HfO2 in Pca21, Y on Hf's site next to Zr on Hf's site, charge 0, spin 1/2, about C1 symmetry, nucleus: Hf with 7 O at 2.03 to 2.25 Å, 2.25 Å from the atom with the most spin / HSE06 (remark: the electron may be partly the host's own) / spin density integrated over the atom's Voronoi cell: -0.005 electrons / d-projected spin magnetization within the atom's PAW sphere: -0.005 electrons